DFT results

| Compound | Symmetry | Case | Method | Calculated band gap [eV] |
|---|---|---|---|---|
| AlCuNi | Imma | at a pressure of 1.5 GPa | HSEsol | 0.00 |
| ZrCu₂Cs₂Te₄ | P1 | - | HSE06 hybrid DFT | 0.94 |